rock-salt PbSe (Fm-3m), (001) surface, thickness t = 9.2 Å by SevenNet-0 (machine-learned potential) => surface energy 0.18 J/m²
CaF2-type NiSi2, (111) surface, thickness t = 6.3 Å by WC (remark: doubtful: it includes the strain energy of another functional's geometry) => surface energy 1.21 J/m²
orthorhombic ordered PbS0.5Se0.5 (Pmmn), (100) surface, thickness t = 8.6 Å by PET-OMat-S (machine-learned potential) => surface energy 0.24 J/m²
chalcopyrite CuGaS2 (I-42d), (110) surface, 7.5 Å film by PBEsol => surface energy 0.55 J/m²
monoclinic Cu5Au (P2/m), (001) surface, thickness t = 6.4 Å by PET-MAD-S 1.6 (machine-learned potential) => surface energy 1.69 J/m²
cubic Fe (Fm-3m), (111) surface, thickness t = 15.7 Å by PBEsol (remark: doubtful) => surface energy 3.10 J/m² [measured: Fe (phase not stated): mean surface energy 2.1 J/m² (generally measured just below melting point)]
wurtzite ZnS, (10-10) surface, thickness t = 13.3 Å by Stillinger-Weber (force field) => surface energy 1.03 J/m²
orthorhombic AlCu3 (Pmmn), (100) surface, thickness t = 8.3 Å by PBEsol => surface energy 1.56 J/m²
Li2ScAg2 (C2/m), (110) surface, 6.9 Å film by PBEsol => surface energy 1.04 J/m²
HfSiO4 (I41/amd), (110) surface, 9.3 Å film by PBEsol => surface energy 1.38 J/m²
rhombohedral Sr2F3Cl (R3m), (11-20) surface, thickness t = 6.3 Å by PBEsol+D3(BJ) => surface energy 0.75 J/m²
monoclinic Ge2Sb2Te5 (Cm), (010) surface, thickness t = 6.0 Å by PBE (remark: doubtful: it includes the strain energy of another functional's geometry) => surface energy 0.06 J/m²